r²SCAN+rVV10 with HSE06 band edges gives R3m GeTe(11-20) on I4/m Ba2CaWO6(001), fit 3 a valence offset (film less substrate) of 3.81 eV and a conduction offset (film less substrate) of 0.271 eV. r²SCAN+rVV10 with HSE06 band edges predicts that C2/m In2Si2O7(110) on Pm-3m SrTiO3(100) has a valence offset (film less substrate) of -1.42 eV and a conduction offset (film less substrate) of 0.0257 eV. r²SCAN+rVV10 with HSE06 band edges gives Pmc21 AlGaN2(100) [wurtzite (11-20)] on I4/mmm KAgO(101) a valence offset (film less substrate) of -0.863 eV and a conduction offset (film less substrate) of 0.566 eV. r²SCAN+rVV10 with HSE06 band edges predicts that orthorhombic Sb<sub>2</sub>S<sub>3</sub>(100) on tetragonal PdSe(001) has a valence offset (film less substrate) of -0.597 eV and a conduction offset (film less substrate) of 0.280 eV. r²SCAN+rVV10 with HSE06 band edges gives cubic Ge(100) on orthorhombic LaOS(201) a valence offset (film less substrate) of 1.28 eV and a conduction offset (film less substrate) of -0.561 eV. r²SCAN+rVV10 with HSE06 band edges gives Cc Ga2Se3(010) on I4mm BaSrTi2O6(100) [perovskite (110)] a valence offset (film less substrate) of 2.85 eV and a conduction offset (film less substrate) of 1.60 eV. r²SCAN+rVV10 with HSE06 band edges predicts that cubic SrTiO<sub>3</sub>(100) on monoclinic ZrSe<sub>3</sub>(001), fit 2 has a valence offset (film less substrate) of -1.03 eV and a conduction offset (film less substrate) of 1.36 eV. r²SCAN+rVV10 with HSE06 band edges gives P4/nmm BiOI(001) on Cmc21 Ca3Ti2O7(100) a valence offset (film less substrate) of -1.47 eV and a conduction offset (film less substrate) of -3.49 eV. r²SCAN+rVV10 with HSE06 band edges gives P4/nmm ThOS(001) on I-4 ZnIn2Se4(100) a valence offset (film less substrate) of -0.372 eV and a conduction offset (film less substrate) of -0.340 eV. r²SCAN+rVV10 with HSE06 band edges gives R-3m Bi2Te2S(0001) on P63mc InN(0001)A a valence offset (film less substrate) of 0.942 eV and a conduction offset (film less substrate) of 0.491 eV. r²SCAN+rVV10 with HSE06 band edges gives orthorhombic ScAlN<sub>2</sub>(010) [wurtzite (10-10)] on InSe(0001) (P-6m2) a valence offset (film less substrate) of 0.339 eV and a conduction offset (film less substrate) of 3.45 eV. r²SCAN+rVV10 with HSE06 band edges predicts that rhombohedral Al<sub>2</sub>O<sub>3</sub>(0001) on rhombohedral MoS<sub>2</sub>(0001), fit 2 has a valence offset (film less substrate) of -1.55 eV and a conduction offset (film less substrate) of 5.24 eV. r²SCAN+rVV10 with HSE06 band edges predicts that I-43d Bi4Ge3O12(110) on R-3m NaYS2(10-11) has a valence offset (film less substrate) of -1.67 eV and a conduction offset (film less substrate) of -0.270 eV. r²SCAN+rVV10 with HSE06 band edges gives cubic VFeSb(110) on monoclinic HfO<sub>2</sub>(10-1) a valence offset (film less substrate) of 3.06 eV and a conduction offset (film less substrate) of -1.16 eV. r²SCAN+rVV10 with HSE06 band edges predicts that cubic Si(111) on cubic ThO<sub>2</sub>(111) has a valence offset (film less substrate) of 4.27 eV and a conduction offset (film less substrate) of -0.643 eV. r²SCAN+rVV10 with HSE06 band edges predicts that trigonal Ge<sub>2</sub>As<sub>2</sub>Te<sub>5</sub>(0001) on cubic C(110) has a valence offset (film less substrate) of 1.35 eV and a conduction offset (film less substrate) of -3.50 eV.